Relaxed structures from a DFT study of Sb on Al's site at the Sb core of the 90° Shockley partial in AlSb (F-43m)

They can include metastable forms and reference structures, such as a clean host or a free molecule. Learned potentials proposed many of the starting structures, and made any amorphous part.

The defect in the dipole's cell (Al287Sb289, charge -3, net moment 1 μB), relaxed in r2SCAN:
576
Lattice="21.3824 -21.4636 0.0156 23.9224 21.4636 -0.0279 0 0 17.4789" pbc="T T T"
Al 24.755 -17.436 0.045
Sb 17.071 -14.751 0.036
Sb 24.639 -14.76 0.029
Al 19.597 -13.855 0.036
Al 27.125 -13.821 0.017
Sb 11.958 -11.202 0.034
Sb 19.561 -11.173 0.027
Sb 27.081 -11.163 0.01
Al 14.492 -10.276 0.013
Al 22.088 -10.28 0.022
Sb 22.118 -7.603 0.02
Al 32.098 -6.79 0
Al 9.373 -6.675 0.031
Al 17.088 -6.695 0.016
Al 24.642 -6.699 0.011
Sb 9.282 -3.995 0.038
Sb 17.22 -4.017 0.01
Sb 24.761 -4.025 0.012
Al 34.598 -3.377 0.028
Al 4.185 -3.127 0.037
Al 19.787 -3.125 0.014
Sb 20.162 -0.463 0.011
Al 39.001 0.381 0.017
Al 22.694 0.46 0.006
Sb 8.316 3.12 0.003
Sb 23.032 3.129 0.006
Sb 38.59 3.066 0.015
Sb 15.644 3.266 0.002
Al 33.291 3.888 -0.009
Al 25.58 4.025 0.003
Al 41.097 4.03 0.023
Al 18.134 4.093 0.006
Sb 33.326 6.611 -0.006
Sb 18.206 6.749 -0.003
Sb 25.695 6.706 0.003
Al 35.871 7.539 0.008
Al 20.706 7.637 -0.002
Al 28.238 7.584 0.005
Sb 20.721 10.307 -0.005
Sb 28.269 10.271 0.004
Al 15.724 11.124 -0.008
Al 23.232 11.191 -0.003
Al 30.804 11.162 0.006
Sb 15.692 13.77 0
Sb 23.189 13.864 -0.004
Sb 30.774 13.851 0.004
Al 18.162 14.727 -0.021
Al 25.702 14.756 0.002
Sb 25.594 17.431 0.004
Al 20.521 18.324 0.007
Sb 22.261 -18.34 0.05
Sb 3.828 -0.457 0.133
Sb 41.572 -0.467 0.082
Al 8.674 0.431 0.083
Al 1.287 0.455 0.076
Sb 34.958 -0.765 0.202
Al 15.095 0.68 0.332
Al 12.736 0.669 1.422
Sb 37.323 -0.542 1.893
Sb 13.322 -3.896 2.035
Al 13.26 -6.603 2.132
Al 38.134 -3.109 2.091
Sb 31.226 -0.488 2.118
Sb 11.947 3.178 2.073
Al 9.481 7.638 2.129
Sb 18.496 -18.328 2.227
Al 21.008 -17.425 2.234
Sb 20.879 -14.75 2.218
Sb 28.372 -14.724 2.184
Al 15.751 -13.907 2.22
Al 23.39 -13.855 2.212
Sb 15.748 -11.198 2.208
Sb 23.344 -11.18 2.204
Sb 30.826 -11.179 2.169
Al 33.344 -10.351 2.176
Al 18.287 -10.285 2.214
Al 25.852 -10.272 2.2
Al 10.696 -10.247 2.216
Sb 33.319 -7.715 2.173
Sb 18.326 -7.594 2.217
Sb 25.873 -7.602 2.194
Sb 10.709 -7.53 2.211
Al 35.82 -6.871 2.214
Al 20.87 -6.703 2.207
Al 28.387 -6.711 2.181
Sb 35.765 -4.245 2.234
Sb 5.503 -4.002 2.229
Sb 21.001 -4.022 2.214
Sb 28.478 -4.041 2.179
Al 30.997 -3.164 2.174
Al 15.966 -3.067 2.174
Al 23.547 -3.111 2.199
Sb 23.877 -0.443 2.213
Al 19.038 0.449 2.227
Al 26.442 0.459 2.186
Al 42.845 0.472 2.21
Sb 34.525 2.983 2.205
Sb 4.62 3.114 2.212
Sb 19.301 3.124 2.192
Sb 26.836 3.124 2.187
Al 37.165 3.828 2.173
Al 21.812 4.037 2.194
Al 29.431 3.971 2.181
Al 7.077 4.079 2.161
Al 14.393 4.157 2.157
Sb 37.14 6.573 2.197
Sb 21.928 6.716 2.186
Sb 29.509 6.671 2.186
Sb 14.459 6.798 2.183
Al 32.067 7.543 2.19
Al 16.972 7.619 2.184
Al 24.449 7.612 2.187
Sb 16.978 10.272 2.181
Sb 24.485 10.293 2.185
Sb 32.094 10.257 2.188
Al 19.466 11.192 2.182
Al 27.01 11.187 2.188
Sb 19.418 13.862 2.174
Sb 26.982 13.871 2.191
Al 21.92 14.746 2.181
Al 29.509 14.777 2.194
Sb 21.808 17.416 2.178
Al 24.297 18.324 2.187
Sb 23.98 21 2.21
Al 8.027 -3.045 2.263
Sb 16.546 -0.448 2.265
Al 33.762 0.371 2.253
Al 5.132 0.46 2.292
Sb 7.731 -0.369 2.438
Sb 12.776 -0.406 3.95
Sb 39.124 0.353 4.197
Sb 32.096 -4.215 4.347
Sb 39.435 -3.97 4.302
Al 12.166 -3.003 4.28
Sb 15.559 3.116 4.322
Al 10.748 4.126 4.283
Sb 10.732 6.78 4.3
Al 18.165 14.799 4.341
Sb 22.266 -18.335 4.421
Al 24.765 -17.433 4.413
Sb 17.084 -14.753 4.404
Sb 24.638 -14.76 4.397
Al 19.611 -13.856 4.403
Al 27.136 -13.858 4.385
Sb 11.961 -11.198 4.395
Sb 19.569 -11.176 4.393
Sb 27.082 -11.192 4.38
Al 22.094 -10.282 4.388
Al 29.585 -10.309 4.36
Al 14.484 -10.238 4.38
Sb 29.574 -7.658 4.365
Sb 22.127 -7.605 4.384
Sb 14.503 -7.525 4.354
Al 32.091 -6.846 4.355
Al 17.065 -6.66 4.399
Al 24.648 -6.695 4.378
Al 9.455 -6.553 4.402
Sb 17.16 -3.971 4.409
Sb 24.774 -4.022 4.377
Sb 9.488 -3.819 4.411
Al 34.558 -3.3 4.407
Al 4.154 -3.136 4.404
Al 19.751 -3.106 4.395
Al 27.302 -3.116 4.37
Sb 3.799 -0.462 4.411
Sb 27.633 -0.451 4.386
Al 15.275 0.429 4.424
Al 30.203 0.387 4.391
Al 1.271 0.46 4.413
Al 22.674 0.463 4.416
Sb 23.041 3.131 4.378
Sb 30.675 3.062 4.39
Sb 38.6 3.196 4.412
Sb 8.255 3.258 4.378
Al 33.295 3.908 4.402
Al 18.062 4.013 4.369
Al 25.589 4.032 4.371
Al 41.164 4.032 4.393
Sb 33.326 6.623 4.393
Sb 18.176 6.688 4.367
Sb 25.708 6.716 4.368
Al 35.872 7.546 4.373
Al 20.679 7.604 4.37
Al 28.252 7.602 4.366
Al 13.227 7.654 4.364
Sb 13.219 10.298 4.36
Sb 20.707 10.281 4.365
Sb 28.296 10.297 4.368
Al 15.738 11.137 4.37
Al 23.218 11.176 4.37
Al 30.835 11.208 4.369
Sb 15.715 13.784 4.375
Sb 23.177 13.852 4.371
Sb 30.843 13.918 4.37
Al 25.687 14.746 4.374
Sb 25.57 17.422 4.377
Al 20.57 18.303 4.38
Sb 41.885 -0.47 4.503
Sb 20.123 -0.443 4.471
Sb 34.17 -0.682 4.64
Al 8.845 0.669 4.719
Al 11.201 0.66 5.803
Sb 11.924 3.174 6.45
Sb 30.836 -11.178 6.541
Al 30.994 -3.244 6.546
Al 38.218 -3.173 6.539
Sb 31.523 -0.63 6.485
Al 14.416 4.051 6.519
Sb 14.445 6.718 6.533
Al 9.49 7.631 6.501
Al 16.951 7.594 6.549
Al 19.456 11.197 6.54
Sb 19.411 13.875 6.529
Sb 18.499 -18.314 6.632
Al 21.014 -17.422 6.612
Sb 20.879 -14.746 6.595
Sb 28.372 -14.716 6.585
Al 23.392 -13.856 6.586
Al 15.804 -13.844 6.588
Sb 15.772 -11.154 6.563
Sb 23.341 -11.181 6.577
Al 10.697 -10.25 6.58
Al 18.309 -10.269 6.577
Al 25.849 -10.276 6.562
Al 33.347 -10.316 6.557
Sb 33.328 -7.675 6.556
Sb 18.345 -7.589 6.567
Sb 25.867 -7.607 6.564
Sb 10.707 -7.534 6.583
Al 35.836 -6.824 6.565
Al 20.885 -6.701 6.569
Al 28.382 -6.726 6.553
Al 13.255 -6.603 6.56
Sb 35.795 -4.184 6.571
Sb 28.466 -4.061 6.557
Sb 5.477 -4.036 6.576
Sb 21.016 -4.026 6.563
Sb 13.311 -3.894 6.554
Al 7.989 -3.07 6.577
Al 23.562 -3.115 6.564
Al 15.921 -3.035 6.617
Sb 23.913 -0.45 6.575
Sb 37.949 -0.474 6.643
Al 4.917 0.449 6.635
Al 18.82 0.456 6.642
Al 26.443 0.469 6.565
Al 35.453 0.5 6.577
Sb 4.613 3.126 6.588
Sb 19.273 3.114 6.561
Sb 26.827 3.135 6.56
Sb 34.737 3.097 6.574
Al 21.798 4.022 6.557
Al 29.408 4.002 6.558
Al 37.265 4.018 6.636
Al 7.08 4.088 6.59
Sb 21.922 6.705 6.553
Sb 29.5 6.694 6.557
Sb 37.199 6.706 6.567
Al 24.446 7.6 6.553
Al 32.055 7.568 6.567
Sb 16.971 10.254 6.552
Sb 24.482 10.28 6.552
Sb 32.089 10.275 6.559
Al 27.007 11.17 6.554
Sb 26.973 13.851 6.554
Al 21.92 14.745 6.561
Al 29.496 14.75 6.551
Sb 21.815 17.416 6.574
Al 24.307 18.333 6.572
Sb 24.069 21.018 6.625
Sb 7.401 -0.447 6.672
Al 42.93 0.506 6.72
Sb 16.21 -0.362 6.787
Sb 11.161 -0.431 8.313
Al 11.797 -3.032 8.642
Sb 34.262 -0.674 8.57
Al 10.758 4.111 8.646
Al 29.59 -10.301 8.728
Sb 14.537 -7.572 8.723
Sb 29.582 -7.65 8.737
Al 32.095 -6.823 8.75
Sb 32.122 -4.193 8.746
Sb 17.221 -4.014 8.749
Sb 39.448 -4.047 8.744
Al 27.305 -3.109 8.744
Sb 27.681 -0.449 8.719
Al 30.28 0.38 8.666
Al 22.697 0.461 8.748
Sb 8.316 3.122 8.744
Sb 23.033 3.13 8.745
Sb 30.688 3.063 8.717
Sb 15.642 3.268 8.74
Al 25.581 4.027 8.747
Al 18.133 4.092 8.746
Sb 33.332 6.616 8.738
Sb 18.207 6.747 8.738
Sb 25.696 6.708 8.743
Sb 10.722 6.764 8.685
Al 13.227 7.62 8.715
Al 20.704 7.641 8.733
Al 28.24 7.584 8.748
Sb 13.216 10.269 8.717
Sb 20.72 10.313 8.726
Sb 28.27 10.271 8.745
Al 15.724 11.136 8.732
Al 23.233 11.189 8.738
Sb 15.694 13.787 8.738
Sb 23.193 13.861 8.743
Sb 30.775 13.851 8.745
Al 18.164 14.749 8.725
Al 25.705 14.754 8.743
Al 20.539 18.329 8.749
Sb 22.271 -18.337 8.802
Al 24.763 -17.433 8.789
Sb 24.642 -14.759 8.772
Sb 17.08 -14.735 8.783
Al 19.607 -13.846 8.78
Al 27.127 -13.822 8.758
Sb 11.958 -11.185 8.772
Sb 19.567 -11.165 8.769
Sb 27.08 -11.165 8.751
Al 14.495 -10.268 8.753
Al 22.093 -10.274 8.763
Sb 22.124 -7.597 8.76
Al 9.373 -6.675 8.77
Al 17.09 -6.691 8.756
Al 24.648 -6.694 8.753
Sb 9.281 -3.994 8.778
Sb 24.773 -4.018 8.753
Al 34.592 -3.28 8.751
Al 4.191 -3.129 8.781
Al 19.788 -3.123 8.753
Sb 20.164 -0.462 8.751
Sb 41.624 -0.458 8.811
Al 8.674 0.431 8.825
Sb 38.606 3.096 8.785
Al 33.307 3.893 8.754
Al 41.115 4.048 8.784
Al 35.87 7.562 8.757
Al 30.805 11.162 8.75
Sb 25.599 17.429 8.751
Sb 3.859 -0.456 8.887
Al 39.069 0.425 8.905
Al 1.331 0.463 8.854
Al 15.093 0.681 9.071
Al 12.735 0.669 10.161
Sb 13.322 -3.895 10.775
Sb 11.946 3.178 10.812
Sb 28.376 -14.72 10.926
Sb 15.752 -11.183 10.948
Sb 23.346 -11.177 10.945
Sb 30.834 -11.17 10.91
Al 25.855 -10.268 10.94
Al 33.354 -10.337 10.922
Sb 33.336 -7.698 10.925
Sb 25.878 -7.598 10.936
Al 35.825 -6.798 10.931
Al 20.873 -6.698 10.947
Al 28.393 -6.705 10.923
Al 13.26 -6.601 10.872
Sb 35.817 -4.157 10.935
Sb 28.498 -4.035 10.925
Al 15.965 -3.067 10.913
Al 23.551 -3.108 10.938
Al 31.021 -3.147 10.919
Al 38.225 -3.06 10.92
Sb 31.351 -0.481 10.92
Sb 37.602 -0.474 10.909
Sb 23.893 -0.441 10.946
Al 26.465 0.456 10.92
Sb 34.576 2.996 10.948
Sb 19.301 3.124 10.931
Sb 26.842 3.124 10.925
Al 21.811 4.039 10.931
Al 29.439 3.967 10.928
Al 7.08 4.082 10.904
Al 14.392 4.158 10.896
Sb 37.144 6.609 10.934
Sb 21.927 6.719 10.921
Sb 29.513 6.668 10.925
Sb 14.458 6.799 10.922
Al 32.072 7.536 10.94
Al 9.485 7.645 10.87
Al 16.97 7.621 10.922
Al 24.449 7.613 10.928
Sb 16.976 10.274 10.918
Sb 24.485 10.292 10.927
Sb 32.096 10.253 10.931
Al 19.468 11.189 10.915
Al 27.01 11.187 10.929
Sb 19.421 13.855 10.908
Sb 26.983 13.87 10.933
Al 21.918 14.752 10.923
Al 29.51 14.776 10.936
Sb 21.806 17.421 10.929
Al 24.295 18.327 10.93
Sb 18.499 -18.327 10.982
Al 21.005 -17.422 10.979
Sb 20.881 -14.746 10.961
Al 15.754 -13.888 10.965
Al 23.392 -13.852 10.953
Al 18.29 -10.277 10.955
Al 10.695 -10.244 10.96
Sb 18.329 -7.588 10.957
Sb 10.709 -7.527 10.952
Sb 5.504 -4.003 10.974
Sb 21.004 -4.018 10.952
Al 8.029 -3.046 11.006
Sb 16.544 -0.447 11.003
Al 33.992 0.348 10.96
Al 19.036 0.449 10.965
Al 5.144 0.462 11.049
Al 42.838 0.465 10.981
Sb 4.624 3.115 10.957
Al 37.197 3.881 10.954
Sb 23.977 21.001 10.955
Sb 7.739 -0.37 11.185
Sb 12.775 -0.406 12.69
Al 39.062 0.4 12.938
Al 12.167 -3.003 13.02
Al 10.748 4.125 13.024
Sb 10.731 6.779 13.041
Sb 17.078 -14.757 13.142
Sb 24.637 -14.761 13.138
Al 19.601 -13.858 13.142
Al 27.135 -13.857 13.125
Sb 11.959 -11.197 13.138
Sb 19.568 -11.177 13.133
Sb 27.082 -11.192 13.12
Al 22.092 -10.282 13.129
Al 29.586 -10.307 13.099
Al 14.483 -10.237 13.122
Sb 29.576 -7.657 13.106
Sb 22.127 -7.606 13.124
Sb 14.503 -7.524 13.095
Al 32.088 -6.829 13.1
Al 17.065 -6.659 13.139
Al 24.647 -6.694 13.119
Al 9.456 -6.554 13.144
Sb 32.095 -4.199 13.101
Sb 39.454 -4.052 13.087
Sb 17.16 -3.97 13.147
Sb 24.773 -4.023 13.114
Al 34.577 -3.338 13.133
Al 4.15 -3.134 13.146
Al 19.75 -3.105 13.132
Al 27.3 -3.116 13.109
Sb 27.644 -0.455 13.117
Sb 41.626 -0.453 13.143
Al 22.675 0.463 13.146
Sb 30.676 3.048 13.129
Sb 15.559 3.116 13.06
Sb 23.041 3.132 13.114
Sb 38.592 3.077 13.115
Sb 8.256 3.257 13.12
Al 33.305 3.868 13.148
Al 18.062 4.014 13.107
Al 25.589 4.03 13.107
Al 41.099 4.023 13.125
Sb 33.333 6.596 13.137
Sb 18.175 6.688 13.105
Sb 25.708 6.715 13.107
Al 35.871 7.547 13.118
Al 20.679 7.601 13.107
Al 28.252 7.602 13.103
Al 13.226 7.651 13.105
Sb 13.216 10.293 13.104
Sb 20.707 10.276 13.101
Sb 28.296 10.296 13.107
Al 15.728 11.143 13.1
Al 23.216 11.178 13.11
Al 30.835 11.207 13.109
Sb 15.699 13.789 13.092
Sb 23.174 13.853 13.112
Sb 30.844 13.916 13.112
Al 18.168 14.749 13.091
Al 25.684 14.747 13.114
Sb 25.567 17.423 13.12
Al 20.54 18.338 13.11
Sb 22.264 -18.338 13.164
Al 24.761 -17.433 13.155
Sb 9.489 -3.821 13.153
Sb 3.787 -0.462 13.156
Sb 20.124 -0.442 13.206
Al 15.275 0.428 13.163
Al 30.217 0.366 13.166
Al 1.252 0.454 13.163
Sb 34.327 -0.727 13.336
Al 8.848 0.669 13.464
Al 11.203 0.659 14.546
Sb 31.587 -0.559 15.239
Sb 38.012 -0.462 15.202
Sb 11.926 3.174 15.19
Al 9.489 7.63 15.24
Sb 18.471 -18.335 15.349
Al 20.985 -17.436 15.345
Sb 20.869 -14.757 15.331
Sb 28.371 -14.716 15.324
Al 15.789 -13.857 15.32
Al 23.382 -13.862 15.324
Sb 15.766 -11.163 15.302
Sb 23.338 -11.185 15.316
Sb 30.834 -11.179 15.281
Al 10.697 -10.255 15.322
Al 18.303 -10.274 15.315
Al 25.846 -10.276 15.301
Al 33.343 -10.314 15.299
Sb 33.328 -7.673 15.296
Sb 18.341 -7.593 15.307
Sb 25.868 -7.607 15.303
Sb 10.708 -7.537 15.325
Al 35.841 -6.839 15.301
Al 20.881 -6.704 15.308
Al 28.383 -6.717 15.291
Al 13.255 -6.605 15.301
Sb 35.808 -4.207 15.307
Sb 28.473 -4.054 15.291
Sb 5.476 -4.036 15.315
Sb 21.011 -4.029 15.301
Sb 13.312 -3.895 15.294
Al 7.987 -3.07 15.317
Al 23.556 -3.117 15.299
Al 30.975 -3.137 15.261
Al 38.214 -3.143 15.268
Sb 23.902 -0.452 15.307
Al 26.431 0.465 15.287
Sb 34.736 3.035 15.326
Sb 4.613 3.125 15.327
Sb 19.273 3.114 15.299
Sb 26.826 3.131 15.295
Al 14.418 4.048 15.259
Al 21.798 4.021 15.295
Al 29.406 4.004 15.286
Al 37.274 3.975 15.305
Al 7.08 4.088 15.33
Sb 14.446 6.714 15.272
Sb 21.921 6.704 15.292
Sb 29.499 6.695 15.294
Sb 37.191 6.673 15.301
Al 16.949 7.595 15.285
Al 24.446 7.599 15.291
Al 32.057 7.562 15.298
Sb 16.967 10.255 15.283
Sb 24.48 10.279 15.291
Sb 32.09 10.27 15.297
Al 19.461 11.175 15.284
Al 27.006 11.169 15.292
Sb 19.417 13.843 15.275
Sb 26.971 13.85 15.293
Al 21.911 14.757 15.295
Al 29.494 14.75 15.29
Sb 21.799 17.431 15.301
Al 24.29 18.337 15.308
Sb 23.974 21.016 15.341
Al 15.922 -3.035 15.356
Sb 7.398 -0.448 15.413
Al 4.913 0.448 15.374
Al 35.487 0.426 15.368
Al 18.822 0.456 15.379
Al 42.787 0.455 15.361
Sb 16.211 -0.363 15.525
Sb 11.162 -0.432 17.054
Al 30.199 0.386 17.324
Al 11.797 -3.033 17.381
Al 10.758 4.109 17.386
Sb 10.72 6.761 17.424
Al 29.591 -10.294 17.465
Sb 14.535 -7.578 17.463
Sb 29.589 -7.64 17.474
Sb 32.091 -4.147 17.455
Sb 39.439 -4.075 17.455
Al 27.289 -3.116 17.471
Sb 27.624 -0.453 17.461
Sb 30.669 3.06 17.452
Al 13.226 7.614 17.454
Sb 13.214 10.262 17.454
